| Compound | System | Method | Remark | ΔE$_{B}$(O 1s, initial state) with respect to the pristine-film O average [eV] | Initial-state oxygen 1s core-electron binding energy minus that of the same atom without the defect [eV] |
|---|---|---|---|---|---|
| amorphous InZnO_x (In/Zn = 2/1) | O atom (bonded to 3 In and 1 Zn; to 3 In without the defect; 2.76 Å from the defect) at interstitial H (charge -1; as a hydroxyl; nearest metals Zn at 2.4 Å, In at 2.5 Å, Zn at 2.8 Å, Zn at 2.8 Å and Zn at 2.9 Å) | r2SCAN | not checked against measurements; a learned potential made the glass; it may ionize in a larger cell; metals trap two of the electrons, and in HSE06 such forms are almost never as stable as charge +1; includes a lasting rearrangement of the glass; without the cell's charged background, about 0.2 eV higher per unit of positive charge; with the core hole its sign may differ | 0.34 | 0.48 |
| amorphous InGaZnO_x (In/Ga/Zn molar ratio 1/1/2) | O atom (bonded to 1 In, 1 Ga and 2 Zn; 2.82 Å from the defect) at an O vacancy holding one H (charge +1; as H on metal; the missing O was bonded to 2 In and 2 Zn; nearest metals Zn at 1.7 Å, In at 2.2 Å, In at 2.5 Å, Zn at 2.7 Å and Ga at 3.2 Å) | r2SCAN | not checked against measurements; a learned potential made the glass; without the cell's charged background, about 0.2 eV higher per unit of positive charge; with the core hole its sign may differ | 0.49 | 0.26 |